DFT results

With rev-vdW-DF2, we obtain for an ordered monolayer of the phosphonic acid C11H25O3P (R-PO(OH)2 → RPO3H* + H*, R = undecyl, H* on a surface anion) on adsorbate-free α-Al2O3(0001) (5.11 molecules per square nanometre, with 1 in the computational cell) (remark: this kind of calculation missed its lab check; such tilts were far too large; protons moved, so the layer isn't quite the equation's product; includes a rearrangement of the surface) a chain tilt θ_t away from the perpendicular to the surface of 32 deg.
With rev-vdW-DF2, we obtain for an ordered monolayer of the sulfonic acid C12H26O3S (R-SO3H → RSO3* + ½ H2, R = dodecyl) on clean copper (100) surface (3.94 molecules per square nanometre, with 1 in the computational cell) (remark: this kind of calculation missed its lab check; such tilts were far too large) a chain tilt θ_t away from the perpendicular to the surface of 43 deg.
With rev-vdW-DF2, we obtain for an ordered monolayer of the phosphonic acid C11H25O3P (R-PO(OH)2 → RPO3H* + ½ H2, R = undecyl) on clean cobalt (0001) surface (3.81 molecules per square nanometre, with 1 in the computational cell) (remark: this kind of calculation missed its lab check; such tilts were far too large) a chain tilt θ_t away from the perpendicular to the surface of 52 deg.
Calculations on an ordered monolayer of the thiol C11H22S (R-SH → RS* + ½ H2, R = undec-10-enyl) on bare W(110) (3.54 molecules per nm², 1 per cell) with rev-vdW-DF2 (remark: this kind of calculation missed its lab check; such tilts were far too large) yield a chain tilt θ_t away from the perpendicular to the surface of 51 deg.